First-principles data

amorphous indium gallium zinc oxide with an atomic ratio of In:Ga:Zn = 3:1:2, In atom (bonded to 5 O; to 6 O without the defect; 2.65 Å from the defect) at an O vacancy (charge 0; the missing O was bonded to 4 In; nearest metals In at 2.0 Å, In at 2.1 Å, In at 2.2 Å, In at 2.6 Å and Ga at 3.5 Å) by DFT-r2SCAN (remark: not checked against measurements; a learned potential made the glass; includes a lasting rearrangement of the glass; with the core hole its sign may differ) => initial-state chemical shift of the In 1s binding energy from its mean in the defect-free film 0.32 eV, initial-state ΔBE(In 1s) vs. the same atom without the defect 0.31 eV
the reaction Ni(CH2CHCH2)2* → Ni(CH2CHCH2)* + CH2CHCH2* on Ni-terminated δ-Ni2Si(100) (axes b < a < c) precovered with 6.7 CH3 per nm², 1.05 nm² cell by RPBE//rev-vdW-DF2 (remark: the layer rearranges into a higher form than its reference, and a lower one may exist; DFT didn't follow the whole path; it binds differently on the clean surface) => transition-state destabilization relative to the clean surface, both energies referenced to the gas (positive = less stable) 4.10 eV
β-Ga2O3, rhenium substitutional on gallium, charge +3, spin 1/2, on the Ga site with 6 O at a mean 2.00 Å, about Cs symmetry, nucleus: Ga with 4 O at 1.81 to 1.92 Å, 3.42 Å from the atom with the most spin, mean of 2 alike by DFT-HSE06 (remark: the isotropic part lacks core polarization) => principal value of A(⁶⁹Ga) closest to zero 46.5 MHz, ⁶⁹Ga A-tensor eigenvalue of intermediate magnitude 46.9 MHz, largest-magnitude principal value of the ⁶⁹Ga hyperfine tensor 59.3 MHz
(44-81) twin boundary of TaN in its WC-type structure by DFT-r2SCAN (remark: not checked against measurements; a lower structure may exist) => work of separation per unit area 4.23 J/m^2
hydroxylated bixbyite In2O3(111), with 3.4 bridging OH per nm², reaction OH* + MeOH → OMe* + H2O (surface group's replacement), 1.78 nm² cell by transition-state theory on HSE06-D3(BJ)//r2SCAN+rVV10 (remark: not checked against measurements; the barrier may be largely the molecule's release from another site; the products lie above the transition state) => log10 of the rate constant in s⁻¹ from the adsorbed state at 100 °C 6.3, log10 of the rate constant in s⁻¹ from the adsorbed state at 200 °C 7.6, log10 of the rate constant in s⁻¹ from the adsorbed state at 300 °C 8.5, log10 of the rate constant in s⁻¹ from the adsorbed state at 400 °C 9.2
an O vacancy in amorphous In-Ga-Zn oxide (In:Ga:Zn = 1:3:2), 168-atom sample no. 1 by DFT-HSE06 (remark: a learned potential made the glass; not checked against measurements; the RPA puts such levels lower in energy; corrected for the glass's own relaxation) => E_CBM − ε(+2/0), each charge state in its own ground-state site -0.10 eV
Zn-substituted InSb (F-43m, 1.56% Zn occupancy on the In site, 2.3×10²⁰ cm⁻³), periodic impurity array (q = 0), undoped r2SCAN+rVV10 latt. params., w/o SOC by TASK on r2SCAN geometries (remark: not checked against measurements) => penetration of the Fermi level into the valence band of the impurity-free host with as many holes in a uniform negative background 0.134 eV
reaction HfCp2Cl2* + SiCl3* → HfCp2Cl* + SiCl4* on Si-terminated HfSi(210) (axes b < c < a) by rev-vdW-DF2 (remark: this method puts whole depositions too far uphill) => reaction energy relative to isolated adsorbed species, without coadsorbate interactions 2.27 eV
gaseous InMe(OH), name: hydroxo(methyl)indium by binary-encounter-Bethe (BEB) theory on Hartree-Fock orbitals with an ωB97M-V threshold (remark: this method missed its lab check) => total electron ionization (EI) cross-section maximum 8.96 Å²
iridium interstitial in amorphous Zn2SiO4, total cell charge 0, mean over cells of the lowest-energy site by HSE06 on r2SCAN geometries (remark: not checked against measurements; a learned potential made the glass; charge or spin leaves the guest in some cells; an electronic state is unsure) => solution energy (atomic Ir reference) -3.09 eV
substitutional Ta on Al sites at the θ-CuAl2 (112)[1-10] symmetric tilt boundary, 1.21 at/nm² of solute by DFT-PBEsol (remark: not checked against measurements; may include another fault beside the boundary; a lower structure may exist) => energy of segregation from the same kind of site in bulk CuAl2 to the most stable site (negative if bound) -0.51 eV
InGaZnO4 (space group R3m) doped with 3.1×10²¹ cm⁻³ B on 25% of the Zn sites, crystalline, separate Ga and Zn layers, periodic dopants (q = 0, site sym. m), undoped r2SCAN cell, w/o SOC by HSE06 on r2SCAN geometries (remark: not checked against measurements; the host is distorted throughout the cell; another form is close in energy, and other methods may prefer it) => electron Fermi energy (EF − Ec) from the unperturbed host band structure at the same carrier concentration 2.006 eV, Fermi-level density of states N(EF) for the same number of electrons in rigid host bands 3.2e+21 per eV per cm³